| crystal | theory | remark | result |
|---|---|---|---|
| orthorhombic In4Te3 (010) contacted by cubic RuAl (110) | r2SCAN+rVV10 with HSE06 band edges | this method failed a lab check: a barrier's change between two metals on one substrate | Φ_Bn 0.336 eV; Φ_Bp 0.130 eV |
| cubic BaSnO3 (100) contacted by cubic ScPd3 (100) | r2SCAN+rVV10 with HSE06 band edges | this method failed a lab check: a barrier's change between two metals on one substrate | Φ_Bn -0.582 eV; Φ_Bp 3.17 eV |
| rhombohedral MoS2 (0001) contacted by orthorhombic Y3Ge4 (001) | r2SCAN+rVV10 with HSE06 band edges | this method failed a lab check: a barrier's change between two metals on one substrate | Φ_Bn 0.336 eV; Φ_Bp 1.07 eV |
| cubic ZnAl2S4 (100) contacted by orthorhombic TiSi (210) | r2SCAN+rVV10 with HSE06 band edges | this method failed a lab check: a barrier's change between two metals on one substrate | Φ_Bn 0.864 eV; Φ_Bp 2.55 eV |
| orthorhombic Y3TaO7 (110) contacted by cubic K (111) | r2SCAN+rVV10 with HSE06 band edges | this method failed a lab check: a barrier's change between two metals on one substrate | Φ_Bn 0.640 eV; Φ_Bp 4.43 eV |
| Pt (001) coating on SnO2 (110) (rutile type) | r2SCAN+rVV10 with HSE06 band edges | - | Φ_Bn 0.231 eV |
| monoclinic Ca3WO6 (010) contacted by tetragonal MnIr (112) | r2SCAN+rVV10 with HSE06 band edges | this method failed a lab check: a barrier's change between two metals on one substrate | Φ_Bn 1.23 eV; Φ_Bp 3.39 eV |
| tetragonal Zn3P2 (001) contacted by hexagonal WN (10-12) | r2SCAN+rVV10 with HSE06 band edges | this method failed a lab check: a barrier's change between two metals on one substrate | Φ_Bn 1.00 eV; Φ_Bp 0.172 eV |
| hexagonal BN (0001) contacted by cubic SrHg (110) | r2SCAN+rVV10 with HSE06 band edges | this method failed a lab check: a barrier's change between two metals on one substrate | Φ_Bn 0.853 eV; Φ_Bp 4.66 eV |
| monoclinic In2Si2O7 (110) contacted by tetragonal MoSi2 (001), fit 2 | r2SCAN+rVV10 with HSE06 band edges | this method failed a lab check: a barrier's change between two metals on one substrate | Φ_Bn 0.374 eV; Φ_Bp 4.40 eV |
| orthorhombic CdP2 (010) contacted by tetragonal Mo5Si3 (101) | r2SCAN+rVV10 with HSE06 band edges | this method failed a lab check: a barrier's change between two metals on one substrate | Φ_Bn 1.29 eV; Φ_Bp 0.823 eV |
| cubic FeS2 (100) contacted by cubic Cu (100) | r2SCAN+rVV10 with HSE06 band edges | this method failed a lab check: a barrier's change between two metals on one substrate | Φ_Bn 0.416 eV; Φ_Bp 1.82 eV |